DFT results

With PBEsol (partly with r²SCAN force constants) + T-matrix and Boltzmann transport, we obtain for interstitial W in BN (space group F-43m) (neutral, 1e20 defects/cm³) (remark: the same calculation in r2SCAN missed its lab check; from a small supercell, whose images affect the defect strongly) a lattice thermal conductivity at 300 K with defect scattering from force-constant changes only (defect mass neglected) of 227 W/mK.
With r²SCAN+rVV10, we obtain for one H2O molecule in vitreous Al$_{2}$SiO$_{5}$ (at one cell's bottleneck, in a ring of 5 Al, 3 Si and 8 O atoms, centred 1.45 Å from the nearest atom of the undisturbed glass, closest contact H to O 1.65 Å, at the transition state) (remark: a learned potential made the glass; bonds of the glass change; for the intact gas, which may also react with the glass; one of the path's saddles is unconfirmed, so the barrier may be too low; a lower path may be missing) a molecular Bader charge of -0.06 e, an internuclear distance of the longest bond in the molecule of 0.995 angstrom, a largest atomic displacement u$_{max}$ (glass atoms only) of 1.44 angstrom and a deformation energy of the glass of 2.72 eV.
With HSE06//r²SCAN+rVV10, we obtain for the removal of one surface atom as SiF4(g) on HF/Si(111)-(2×2) (adatoms plus rest atoms) at 7.8 HF nm⁻², from the clean surface (surface unit cell of 1.53 nm²) (remark: not checked against measurements; a rebuilt layer, which a real surface needn't reach; an upper bound) an energy of removal at the most favourable site found, using surface ligands where any are needed of 0.79 eV.
With DFT-HSE06, we obtain for V_O defect in amorphous In-Ti oxide, In/Ti = 5/1 (mean for 3 oxygen sites, each surrounded by 4 In) (remark: a learned potential made the glass; not checked against measurements; the RPA puts such levels lower in energy; single trapped electrons weren't searched, and may be lower in hybrids; leaves out sites that trap nothing; some of its traps are shallow in r2SCAN, and may ionise in a larger cell) a +2/0 charge transition level below the conduction-band edge, without any site change between charge states of -0.14 eV.
Calculations on the recoil ejection of Ga from the surface of clean (10$\bar{1}$0) surface of GaN (0.99 nm² slab at 0 K, Ga launched along the outward normal from 0.82 Å below the top atom, 4 bonds to substrate N) with r²SCAN+rVV10 on r²SCAN geometries (remark: not checked against measurements) yield an unrelaxed removal energy of neutral Ga (all atoms fixed) of 10.90 eV.
Calculations on the Li interstitial (Li$_{\mathrm{i}}$) in indium gallium zinc oxide (space group R3m, No. 160) (ordered host, 1×10²⁰ defects per cm³ in charge state +1, at 300 K, within the RTA, excluding free-carrier scattering) with r²SCAN + T-matrix and Boltzmann transport (remark: this method missed its lab check on dopants that give free carriers; the defect's scattering is probably a little low; the real, disordered material conducts heat much less well) yield a phonon mean free path (MFP) at which cumulative κ reaches 50% of the total of 210 nm.
Calculations on an ordered monolayer of the carboxylic acid C8H8O2 (R-COOH → RCOO* + ½ H2, R = benzyl) on clean W(110) (3.54 molecules/nm², 1 per cell) with optB88-vdW on rev-vdW-DF2 geometries (remark: not checked against measurements; noisy by about 0.05 eV) yield a Φ$_{bare}$ of 5.06 eV.
With DFT-r2SCAN, we obtain for Ca-Zr co-doped h-BN-like AlN (16.7% Ca, 16.7% Zr of cation sites), constrained to be planar (in-plane lattice fixed to that of wurtzite (0001) at +3% biaxial strain, one Al$_{32}$Ca$_{8}$Zr$_{8}$N$_{48}$ special quasirandom structure) (remark: not checked against measurements) a unit-cell dimension a of 3.409 angstrom and a lattice constant c of 4.532 angstrom.